First-principles data

crystal, symmetry, theory, result
Ga2Au5Sr2, "P4/mmm, no. 123", r²SCAN, ε1 at 633 nm -8.4; imaginary relative permittivity (2nk) at 633 nm 10
Rh3Si2, "P-3m1, no. 164", r²SCAN, electronic density of states at the Fermi level N(EF) 0.23 per eV per atom
In2Au9Sr3, "Immm, no. 71", r²SCAN, elastic modulus c11 108 GPa; elastic modulus c12 88.2 GPa; elastic modulus c13 54.1 GPa; elastic modulus c22 96.5 GPa; elastic modulus c23 62.1 GPa; elastic modulus c33 99.6 GPa
PtRh2Ru, "I-4m2, no. 119", r²SCAN, mean net atomic charge of Ru from Bader analysis 0.31 e; mean net atomic charge of Rh from Bader analysis 0.03 e; mean net atomic charge of Pt from Bader analysis -0.37 e
La2CoPdO6, P21/c, r²SCAN+U, average volume per atom 12.4 Å³ per atom
PdNiY3, "C2/m, no. 12", r²SCAN, mean net atomic charge of Y from Bader analysis 1.32 e; mean net atomic charge of Ni from Bader analysis -1.96 e; mean net atomic charge of Pd from Bader analysis -1.99 e
Ca2CrF6, P42/mnm, r²SCAN+U, formation energy -3.65 eV per atom
IrCo2Fe, "P4/mmm, no. 123", r²SCAN, formation energy -0.07 eV per atom
Pd5RhTi6, "Immm, no. 71", r²SCAN, bulk modulus 171 GPa
Ru3HoB2, "P6/mmm, no. 191", r²SCAN, number of electrons in occupied 5d states per Ho atom 2.0; band center ε_5d − EF of occupied Ho states -2.40 eV; number of electrons in occupied 4d states per Ru atom 7.2; band center ε_4d − EF of occupied Ru states -2.65 eV; number of electrons in occupied 2p states per B atom 2.4; band center ε_2p − EF of occupied B states -3.91 eV
NiTiZr, "Pnma, no. 62", r²SCAN, elastic modulus c11 181 GPa; elastic modulus c12 118 GPa; elastic modulus c13 124 GPa; elastic modulus c22 168 GPa; elastic modulus c23 105 GPa; elastic modulus c33 179 GPa
BiAg2RbBr6, "R3, no. 146", r²SCAN+rVV10, effective mass of holes in the a–b plane 1.5 mₑ; mh* along c 0.89 mₑ